Within PBEsol, tetragonal Hf₂Ti₂O in #123 (under uniaxial strain of -1% in the [110] direction) is found to have a lowest zone-centre optic mode frequency (negative when imaginary) of 125.0 cm⁻¹.
Within HSE06, orthorhombic SnP₃ in #25 is found to have an E_f of 0.17 eV per atom.
Within r2SCAN, monoclinic K₅InO₄ in #10 is found to have an E_f of -1.23 eV per atom.
Within MACE-MPA-0+D3(BJ) (machine-learned potential), monoclinic ScInNb₂S₈ in #3 is found to have an average volume per atom of 20.3 Å3/atom.
orthorhombic VIr₃ in #59 was studied in LDA, where its E_f equals -0.47 eV per atom.
Within revM06, monoclinic ordered Sn₀.₂₅Si₀.₁₂₅Ge₀.₆₂₅ in #8 ((001) in-plane biaxial strain of +1%) is found to have a theoretical electronic band gap of 1.53 eV.
tetragonal CdSb₂ in #98 ((110) in-plane biaxial strain of -1.5%) was studied in LDA, where its DOS within ~0.2 eV of EF equals 0.105 states/eV per atom, its energy difference ΔE with respect to the unstrained lattice equals 3.661 meV/atom and its mean in-plane normal stress in the tension-positive convention equals -1.388 GPa.
Within r2SCAN, Ba4P2O in Cmce (+0.5% biaxial strain in the (001) plane) (remark: doubtful) is found to have an average electronic part of the relative permittivity of 6.976 and a n_avg (long-wavelength limit, mean over directions) of 2.641.
Within r2SCAN, cubic SrAg₅ in #216 is found to have a ρ of 8.319 g/cc, an average nearest-neighbor distance ⟨dNN⟩ of 2.957 Å, an a-axis lattice constant of 7.940 Å and a mean radius of the first coordination shell around the silver site of 3.015 Å. As measured, SrAg5 (hexagonal, P6/mmm) has a density of 8.16 g/cm³.
triclinic RbCdSbBr₃Cl₃ in #1 (under uniaxial strain of +0.8% in the [100] direction) was studied in BLYP, where its average volume per atom equals 39.6 Å3/atom.
Within rVV10, HfZrSnS6 in R3 (at 2 GPa) is found to have a lowest zone-centre optic mode frequency (negative when imaginary) of 44.48 cm⁻¹.
CrNiIrPt in Pmmm was studied in HISS (remark: doubtful; without LO-TO splitting), where its highest optical phonon frequency at Γ equals 258 cm⁻¹.
tetragonal SrPt₂B₂N in #139 (5 GPa) was studied in HSE06, where its average volume per atom equals 12.7 Å3/atom.
Within HSE06, triclinic ordered AgInSe₀.₅S₀.₅Te in #1 is found to have a theoretical electronic band gap of 1.04 eV.
rhombohedral NiSc₂SiO₆ in #148 was studied in PBEsol (remark: doubtful), where its average electron effective mass equals 4.10 m₀.
Within r2SCAN+SOC, tetragonal ZrLiAg in #129 is found to have an E_f of 0.01 eV per atom.
tetragonal MgZr₂Rh in #99 (3 GPa) was studied in optB88-vdW, where its average volume per atom equals 19.1 Å3/atom.
RbYIn2F6 in R3 was studied in SevenNet-0 (machine-learned potential) (remark: without LO-TO splitting), where its highest optical phonon frequency at Γ equals 427 cm⁻¹.
Within HSE06, tetragonal Rh₃Si in #123 (remark: doubtful) is found to have an E_f of -0.60 eV per atom.
Within HSE12+SOC, tetragonal Mg₄ZnGa in #123 is found to have a theoretical electronic band gap of 0.00 eV.
orthorhombic ordered LaGe₀.₅Si₀.₅ in #26 was studied in HSEsol+SOC, where its average volume per atom equals 25.6 Å3/atom.
triclinic ordered BaSb₁.₅As₀.₅Bi in #1 was studied in PET-OMat-S (machine-learned potential), where its modulus of rigidity (Hill average) equals 8.54 GPa, its aggregate Young's modulus Y (VRH) equals 22.98 GPa, its frequency of the highest optical mode at Γ in the computed cell equals 178.0 cm⁻¹, its energy relative to the composition-weighted average of BaAs₂Bi and BaSb₂Bi in their C2/m forms equals 5.350 meV/atom, its Poisson's ratio (Hill) equals 0.346 and its longitudinal wave velocity of the polycrystalline aggregate equals 2.380 km s⁻¹.
hexagonal ScNiZn₄ in #187 was studied in LDA, where its E_f equals -0.33 eV per atom.
tetragonal Ni₂CuAl in #123 was studied in PBEsol, where its resistivity ρ at 300 K equals 8.7 μΩ-cm.